Calculated properties

Within BLYP, a neutral Au interstitial in tetragonal Mg₃Au₁₂In in P4/mmm, no. 123 (supercell size: 32 atoms, reference: pure elements) (remark: doubtful: it includes the strain energy of another functional's geometry) is found to have a defect formation energy of 5.12 eV.

A neutral vacant Sb site in tetragonal CaScSb in P4/nmm, no. 129 (24-atom simulation cell) was studied in r²SCAN, where its mean outward shift of the defect site's first shell of neighbours equals 0.003 Å and its largest shift of a host atom equals 0.033 Å.

Cd substituting for Si in orthorhombic SiSe2 in Ibam (1 in 12) was studied in HSE06+D3(BJ), where its calculated widest gap near the Fermi level equals 2.037 eV, its calculated gap between filled and empty levels equals 0.222 eV, its net spin moment of the cell equals 2 μB and its largest spin moment on one atom equals 0.258 μB. Experimentally, undoped SiSe2 (phase not stated) has a band gap of 2.4 eV.

A neutral O interstitial in SrPt3 in R-3m (36-atom cell, Sr-rich) was studied in GGA-PBEsol, where its defect formation energy equals -0.53 eV.

Within MACE-MPA-0 (machine-learned potential), the monoclinic MgSe₂(100) surface in C2/m, no. 12 (9.2 Å thick film) is found to have a surface energy of 0.19 J/m2.

Within r²SCAN, the tetragonal CaNi₄Sb₂(100) surface in P4₂/mnm, no. 136 (7.5 Å thick film) is found to have a surface energy of 1.05 J/m2.

Within GGA-PBEsol, tetragonal TmPd₂Si₂ in I4/mmm, no. 139 is found to have an energy of formation of -0.93 eV/atom.

Within rMS-RPBEl, the tetragonal Ga₂SbS₄(100) surface in I4/m, no. 87 (3.6 Å thick film) is found to have a work function of 5.74 eV.

Al-site B (site 2 of 3) in rhombohedral InAl₅N₄As₂ in R3, no. 146 (1 in every 10 substituted) was studied in HSE06, where its substitution energy equals 3.04 eV.

orthorhombic ordered Sn₀.₇₅Ge₀.₂₅O₂ in Immm, no. 71 was studied in r²SCAN, where its lattice constant a equals 6.254 Å, its lattice constant b equals 6.616 Å and its lattice constant c equals 6.634 Å.

Within GGA-PBEsol, In-site Mo (11-fold site) in trigonal Pd₂In₃ in P3̄m1, no. 164 (1 in every 18 substituted) (remark: doubtful) is found to have a substitution energy of 2.74 eV.

the tetragonal BaMnFeAs₂(100) surface in I4̄m2, no. 119 (7.9 Å thick film) was studied in r²SCAN (remark: doubtful), where its density of states within about 0.2 eV of the Fermi level equals 0.515 states/eV per atom and its spin polarisation near the Fermi level equals 36.18 %.

In3GaSbAs3 in Pm was studied in HSE06, where its calculated band gap equals 0.31 eV.

Within HSE03, the cubic Ba₂Sr₆Au(111) surface in Fm3̄m, no. 225 (7.0 Å thick film) is found to have a calculated band gap of 0.00 eV.

the tetragonal ZrCu₂Si₂(100) surface in I4/mmm, no. 139 (9.3 Å thick film) was studied in HSE06, where its work function equals 4.75 eV.

the rhombohedral Lu₂Te₃(112̄0) surface in R3̄, no. 148 (14.6 Å thick film) was studied in r²SCAN, where its ionization energy equals 5.87 eV.

Within r2SCAN+D3(BJ)+SOC, the monoclinic Ca₂In₂Bi₃(110) surface in C2/m, no. 12 (8.7 Å thick film) (remark: doubtful: it includes the strain energy of another functional's geometry) is found to have a surface energy of 0.53 J/m2.

monoclinic Mg₄Cd₃Hg₃S₂Se₈ in Pm, no. 6 was studied in M06-SX, where its median energy of the optical transitions equals 6.200 eV.

A neutral vacant S site (next to 2 Co and 2 Cu) in rhombohedral Co₃Cu₃S₈ in R3̄m, no. 166 (28-atom simulation cell) was studied in r²SCAN, where its density of states within about 0.4 eV of the Fermi level equals 0.452 states/eV per atom.

Within r²SCAN, O-site Cl (site 3 of 4) in monoclinic SrZrGe₂O₇ in C2, no. 5 (1 in every 21 substituted) is found to have a net spin moment of the cell of 1 μB and a largest spin moment on one atom of 0.153 μB.

Within rev-vdW-DF2, a neutral vacant Sn site in berndtite (SnS₂) in P3̄m1, no. 164 (tin-rich, 27 atoms/cell) is found to have a defect formation energy of 5.85 eV.

Within GGA-PBEsol, a neutral vacant Ni site in tetragonal RhNi in I4₁/amd, no. 141 (36-atom simulation cell) is found to have a density of states within about 0.4 eV of the Fermi level of 1.611 states/eV per atom.

A neutral Zn vacancy in Pd6ZnBi in P4/mmm (32-atom cell) was studied in GGA-PBEsol, where its density of states within about 0.4 eV of the Fermi level equals 0.737 states/eV per atom.

Within DD-r2SCANH, N-site P (site 3 of 7) in monoclinic ScGa₃Al₃N₇ in Cm, no. 8 (1 in every 21 substituted) is found to have a calculated widest gap near the Fermi level of 4.094 eV and a calculated gap between filled and empty levels of 4.094 eV.

Within r2SCAN+D4, the tetragonal CsNaTe(100) surface in P4/nmm, no. 129 (10.5 Å thick film) (remark: doubtful: it includes the strain energy of another functional's geometry) is found to have a surface energy of 0.31 J/m2.

Within r²SCAN, the (100) surface of CrB-type YGe in Cmcm (6.4 Å film) is found to have a surface energy of 1.63 J/m2.

Within r²SCAN, a neutral Li vacancy in Li2WF6 in P-31m (27-atom cell) is found to have a mean outward shift of the defect site's first shell of neighbours of 0.070 Å and a largest shift of a host atom of 0.091 Å.

the orthorhombic CaYCu₂Ga₄(110) surface in Amm2, no. 38 (8.9 Å thick film) was studied in HSEsol, where its work function equals 3.31 eV.

Within r²SCAN, a neutral W-on-Pt antisite (next to 9 Pt and 3 W) in rhombohedral WPt₅ in R32, no. 155 (24-atom simulation cell) is found to have a density of states within about 0.4 eV of the Fermi level of 0.838 states/eV per atom.

Within HSE06, the hexagonal HfTe(112̄0) surface in P6̄m2, no. 187 (5.5 Å thick film) is found to have a calculated band gap of 0.00 eV.

Ga7P2As3Sb2 in P1 was studied in PBEsol+D3(BJ), where its calculated gap between filled and empty levels equals 0.127 eV.

Within r2SCAN+SOC, Sc-site Au in trigonal Sc₂C in P3̄m1, no. 164 (1 in every 18 substituted) (remark: doubtful: it includes the strain energy of another functional's geometry) is found to have a substitution energy of 1.18 eV.